* bond scission in AlH(CH3)2* to give AlH(CH3)* and CH3* on Al-terminated θ-CuAl2(001) with a pre-existing acac adlayer of 2.2 ligands per nm², 1.83 nm² cell, acac: acetylacetonate: RPBE//rev-vdW-DF2 (remark: the layer has a lower arrangement that the search missed; the surface itself rearranges; counts from the reactant's rearranged layer; the top lies below the separated reactants or products) energy of the transition state relative to the gas-phase reactant -0.35 eV
* the reaction Rh(CH2CHCH2)3* → Rh(CH2CHCH2)2(CH2CHCH)* + H* on Rh(111) precovered with 12.7 H per nm², 1.57 nm² cell: r²SCAN+rVV10//rev-vdW-DF2 (remark: the same calculation in rev-vdW-DF2 missed its lab check on clean surfaces' barriers; any barrier to entering the layer is left out; the slab's lower magnetic state isn't used) energy of the transition state relative to the gas-phase reactant -0.83 eV
* dissociation of SiI3N(C(CH3)(NCH(CH3)2))(CH(CH3)2)* into SiI2N(C(CH3)(NCH(CH3)2))(CH(CH3)2)* and I* on Ni-terminated δ-Ni2Si(100) (b < a < c setting): RPBE//rev-vdW-DF2 (remark: further bonds break past the saddle) energy of the transition state relative to the gas-phase reactant 0.70 eV
* reaction Al(CH3CH(CH2)CH3)2(dmap)* → Al(CH3CH(CH2)CH3)(dmap)* + CH3CH(CH2)CH3* on Al/Ni-terminated NiAl(110), dmap: 1-dimethylamino-2-propoxide: RPBE//rev-vdW-DF2 energy of the transition state relative to the gas-phase reactant 0.90 eV
* the reaction C2H4* → CH2CH* + H* on Cu(111): RPBE//rev-vdW-DF2 energy of the transition state relative to the gas-phase reactant 1.80 eV
* the reaction CH2NH* → CHNH* + H* on Si-terminated C49-TiSi2(021) (axes a < c < b): optB88-vdW//rev-vdW-DF2 (remark: the same calculation in rev-vdW-DF2 missed its lab check) energy of the transition state relative to the gas-phase reactant -1.02 eV
* reaction Ru(acac)2(CO)2* → Ru(acac)2(CO)* + CO* on Ru(0001) precovered with 1.9 acac per nm², 1.59 nm² cell, acac: acetylacetonate: optB88-vdW//rev-vdW-DF2 (remark: the same calculation in rev-vdW-DF2 missed its lab check on clean surfaces' barriers; the saddle has no imaginary mode on a rigid slab; any barrier to entering the layer is left out) energy of the transition state relative to the gas-phase reactant -1.86 eV
* N2H4* → NH2NH* + H* on Mo(110) precovered with 2.7 CH2CHCH2/nm², in-plane cell area 1.12 nm²: RPBE//rev-vdW-DF2 (remark: any barrier to entering the layer is left out) energy of the transition state relative to the gas-phase reactant 0.40 eV
* the reaction Al(Me-amd)I2* → Al(Me-amd)I* + I* on Al/Co-terminated CoAl(110), Me-amd: N,N'-dimethylacetamidinate: optB88-vdW//rev-vdW-DF2 (remark: the same calculation in rev-vdW-DF2 missed its lab check) energy of the transition state relative to the gas-phase reactant -3.27 eV
* surface reaction cyclo[CH2CH2CH2CH2CH2](ads) → cyclo[CH2CH2CH2CH2CH](ads) + H(ads) on Ir(211): RPBE//rev-vdW-DF2 energy of the transition state relative to the gas-phase reactant 0.81 eV
* *CH3Cl → *CH3 + *Cl on TaSi2(10-12) (Si-terminated): RPBE//rev-vdW-DF2 (remark: a structure isn't fully relaxed) energy of the transition state relative to the gas-phase reactant 1.05 eV
* dissociation step *AlH(CH3)F → *AlHF + *CH3 on the (110) facet of IrAl terminated by both Al and Ir: optB88-vdW//rev-vdW-DF2 (remark: the same calculation in rev-vdW-DF2 missed its lab check) energy of the transition state relative to the gas-phase reactant -2.07 eV
* bond-breaking step that turns adsorbed CH3CH(CH3)NCHCHNH into adsorbed CH3CH(CH3)NCHCHN plus hydrogen adatom on Ni/Si-terminated NiSi(111): rev-vdW-DF2 (remark: this method missed its lab check) energy of the transition state relative to the gas-phase reactant -2.34 eV
* bond-breaking step that turns adsorbed CH4 into adsorbed CH3 plus hydrogen adatom on Hf/N-terminated HfN(100): RPBE//rev-vdW-DF2 energy of the transition state relative to the gas-phase reactant 1.56 eV
* the reaction Co(iPr-amd)2* → Co(CH3CH(CH3)NC(CH3)NC(CH3)CH3)(iPr-amd)* + H* on Co/Si-terminated CoSi(100), iPr-amd: N,N'-diisopropylacetamidinate: RPBE//rev-vdW-DF2 (remark: may be bound too weakly, as this method favours another spin) energy of the transition state relative to the gas-phase reactant 0.58 eV
* SiH3OC(CH3)(CHC(CH3)(O))(a) → SiH2OC(CH3)(CHC(CH3)(O))(a) + H(a) on platinum(111): rev-vdW-DF2 (remark: this method missed its lab check; it probably has a faster way to split; the saddle is mainly another motion than the bond's breaking) energy of the transition state relative to the gas-phase reactant -1.20 eV
* elementary step SiH2Cl2* + * → SiH2Cl* + Cl* on Co(0001): RPBE//rev-vdW-DF2 (remark: it probably has a faster way to split; only an estimate, as no saddle converged; a reactant or product has no intact minimum) energy of the transition state relative to the gas-phase reactant 0.11 eV